We ran PBEsol on HSE06 geometries on La on Hf's site next to a vacancy of O in monoclinic HfO2 (P21/c) (charge +2, spin 1/2, on the O site with 3 Hf at a mean 2.08 Å, about C1 symmetry, nucleus: Hf with 7 O at 2.06 to 2.18 Å, 4.34 Å from the atom with the most spin) (remark: the isotropic part lacks core polarization) and found that its isotropic hyperfine coupling constant of ¹⁷⁷Hf is 3.69 MHz and its axial part (A∥ − A_iso)/2 of the ¹⁷⁷Hf hyperfine tensor is 1.09 MHz.
We ran r²SCAN on HSE06 geometries on a vacancy of Zr in HfZrO4 (Pc) (polar orthorhombic phase, Hf and Zr in alternate (001) planes, charge -3, spin 1/2, about C1 symmetry, nucleus: Hf with 7 O at 2.01 to 2.28 Å, 2.12 Å from the atom with the most spin) (remark: this charge is never the stable one; the isotropic part lacks core polarization) and found that its isotropic hyperfine coupling constant of ¹⁷⁷Hf is -21.9 MHz and its axial part (A∥ − A_iso)/2 of the ¹⁷⁷Hf hyperfine tensor is -0.65 MHz.
We ran HSE06 on the Vac_O–H_i center in hafnon (HfSiO4) (charge -2, spin 1/2, about C1 symmetry, nucleus: Hf with 1 H at 1.86 Å and 6 O at 2.20 to 2.64 Å, with the most spin) (remark: hardly checked against measurements for such a metal; the orbital term is left out, and may be large; the isotropic part lacks core polarization) and found that its isotropic hyperfine coupling constant of ¹⁷⁷Hf is -41.5 MHz and its axial part (A∥ − A_iso)/2 of the ¹⁷⁷Hf hyperfine tensor is -9.26 MHz.
When the Hf_In–Vac_Zn center in InGaZnO4 (P2/m, no. 10) (Ga and Zn ordered in rows, charge 0, spin 1/2, on the In site with 6 O at a mean 2.19 Å, about C1 symmetry, nucleus: Hf with 7 O at 2.00 to 2.44 Å, part of the defect, 4.31 Å from the atom with the most spin) is calculated with HSE06 (remark: this charge is never the stable one; the isotropic part lacks core polarization), the isotropic hyperfine coupling constant of ¹⁷⁷Hf is -0.31 MHz and the axial part (A∥ − A_iso)/2 of the ¹⁷⁷Hf hyperfine tensor is 0.08 MHz.